First-principles data

Within LDA, tetragonal (P42/nmc) Hf0.5Zr0.5O2 with Ti on 9.38% of the cation sites (stress-free, one quasi-random Zr15Hf14Ti3O64 cell) (remark: the same calculation in r2SCAN+rVV10 missed its lab check) is found to have a relative energy with respect to the ferroelectric Pca2_1 phase of 26.2 meV per formula unit.

Lu,Nb co-doped antipolar orthorhombic Pbca ZrO2 with 3.12% Lu and 3.12% Nb on the cation sites (relaxed lattice parameters and positions (zero stress), one Zr30LuNbO64 SQS, no configurational averaging) was studied in HSE06 on r²SCAN+rVV10 geometries (remark: not checked against measurements), where its relative energy with respect to the ferroelectric Pca2_1 phase equals -7.2 meV per formula unit.